Within r2SCAN, K2U7O22 (Pbam) is found to have a density of 7.00 g/cm3, an E_compound − E_competing phases of 9 meV atom⁻¹ and an atomisation energy per atom of 6.48 eV/atom.